{"formula": "IrRh2Ga3", "sg": "#123", "xc": "DFT-r2SCAN", "density of states within about 0.4 eV of the Fermi level [states/eV per atom]": 0.400}
{"formula": "Ca2Pd4SnGeSi2", "sg": "#99", "case": "1/1 superlattice", "xc": "HISS", "density of states within about 0.4 eV of the Fermi level [states/eV per atom]": 0.368}
{"formula": "HfTiCo2B6", "sg": "#12", "case": "2/2 superlattice", "xc": "DFT-HSE06", "density of states within about 0.4 eV of the Fermi level [states/eV per atom]": 0.131}
{"formula": "Sc4Ag2MgCu", "sg": "#12", "case": "2/2 superlattice", "xc": "DFT-PBEsol", "density of states within about 0.4 eV of the Fermi level [states/eV per atom]": 0.933}